Simulation summary

| formula | space group | system | method | remark | work function [eV] |
|---|---|---|---|---|---|
| CuIn2PS2 | I-4m2 | (100) surface, 6.0 Å film | PBEsol | doubtful | 4.58 |